Calculated properties

Q: What does RPBE give for hcp-Ru STGB (10-11)[1-210] with Ta solute (one segregated atom for every 0.66 nm² of boundary) (remark: the same calculation in r2SCAN missed its lab check)?
A: The solute segregation energy to the lowest-energy site from a substitutional site in bulk Ru (negative if bound) is -0.35 eV.